With PBE+D3(BJ), we obtain for Bi5SbTe6 in #156 (+0.75% biaxial strain in the (0001) plane) a cell parameter a of 4.434 Å, a c of 23.57 Å, a mass per unit volume of 7.997 g/cc, a ⟨d_NN⟩ of 3.092 Å, a shortest Bi–neighbor distance in the first coordination shell of 3.066 Å and a maximum first-shell Bi–neighbour separation r_max of 3.256 Å.
Calculations on YLuTa2O8 in #3 with PBE yield a cell parameter a of 5.100 Å, a b lattice parameter of 5.580 Å, a c of 5.283 Å, a mass per unit volume of 8.366 g/cc, a ⟨d_NN⟩ of 1.986 Å and a lattice angle β of the conventional cell of 95.66 °.